Calculated properties

We ran GAM on Au2AlGaO4 (R-3m) (in the Ag2AlGaO4 lattice) and found that its c33 is 350.4 GPa, its c44 is 33.04 GPa, its Poisson's ratio (Hill) is 0.311, its polycrystalline longitudinal sound velocity is 4.870 km/s, its speed of sound (shear waves, polycrystal) is 2.549 km/s and its θ_D from elastic constants is 366.8 K.
When Li2AgAsSeS3 (Cm) is calculated with GGA-PBEsol (remark: doubtful), the reflectance (589 nm) is 24.41 % and the extinction coefficient at 589 nm is 1.098.